First-principles data

SevenNet-0 (machine-learned potential) run on ZnAuLa2Si2 [P-6m2] finished: formation energy per atom = -0.76 eV atom⁻¹
MACE-MPA-0 (machine-learned potential) run on In2Sn7 [P-31m] (remark: without LO-TO splitting) finished: highest phonon wavenumber at q = 0 (without LO–TO splitting) = 88 cm-1